Crystal & Case & Functional & Remark & E$_C$ − E$_F$ at the interface that the polarisation points away from [eV] & Φ$_n$ (P pointing toward the interface) [eV] & Hole barrier height for polarization directed away from the interface [eV] & Hole Schottky barrier height with polarization pointing toward the interface [eV] \\
\hline
capacitor stack at 0 V (film: wurtzite ZnO (0001), both electrodes: W-terminated WN (0001)) & 8 cation planes thick, NiAs-type WN strained to fit the film, single domain & PBEsol on r²SCAN+rVV10 geometries & the same calculation in HSE06 missed its lab check; an interface reacted; carriers spilled into the film in r2SCAN+rVV10, so barriers and fields reflect a pinned band edge, not the interface & -0.03 & -1.37 & 0.75 & 2.09 \\